crystal & symmetry & method & valence-band separation E_v1 − E_v2 [eV] \\
\hline
C12H8F6O3 & P-1 & r²SCAN+rVV10 & 0.00 \\
monoclinic Ba3CaS6Sr2 & C2/m, #12 & r²SCAN+rVV10 & 0.00 \\
TlScSe4 & P4/nbm & r²SCAN+rVV10 & 0.87 \\
rhombohedral CeRb3Se8Y3 & R-3m, #166 & r²SCAN+rVV10 & 0.00 \\
RbLaZnBr6 & P-31c & r²SCAN+rVV10 & 0.00 \\
LiBeH3 & P-1 & r²SCAN & 0.12 \\
rhombohedral MoO12Y6 & R-3, #148 & r²SCAN & 0.00 \\
monoclinic As3K5Sn & P2_1/c, #14 & r²SCAN+rVV10 & 0.00 \\
rhombohedral Ba3O6RbSb & R-3c, #167 & r²SCAN & 0.00 \\
tetragonal Ga3Os & P4_2/mnm, #136 & r²SCAN & 0.00 \\
KCd2Cl5 & Cmcm & r²SCAN+rVV10 & 0.29 \\
rhombohedral Bi2MgO6Pb & R3, #146 & r²SCAN & 0.08 \\
monoclinic GeNaNbO5 & C2/c, #15 & r²SCAN & 0.01 \\
tetragonal As5BO20Pb6 & P-4, #81 & r²SCAN & 0.00 \\
monoclinic AgBr4CsSr & P2_1/m, #11 & r²SCAN+rVV10 & 0.00 \\
RbLiCdO2 & C2/m & r²SCAN & 0.01 \\
monoclinic Cl3Er2N & C2/m, #12 & r²SCAN+rVV10 & 0.50 \\
Li2AsHS4 & Pmn21 & r²SCAN & 0.20 \\
MgCd3Te4 & Amm2 & r²SCAN+rVV10 & 0.00 \\
monoclinic Al2O3 (aluminum(III) oxide) & Pm, #6 & r²SCAN & 0.16 \\
BaLaAuTe3 & Pnma & r²SCAN+rVV10 & 0.05 \\
monoclinic As2IrRhTi2 & Pm, #6 & r²SCAN & 0.00 \\
trigonal CdCs3F9Mg2 & P-3m1, #164 & r²SCAN & 0.00 \\
triclinic KSbSe2 & P-1, #2 & r²SCAN+rVV10 & 0.03 \\